DFT results

## RbMg4SbBi2 (P4/mmm, #123), using the CsMg4SbBi2 cell parameters
DFT (PBEsol) results
remark: doubtful
static dielectric constant κ: 18.7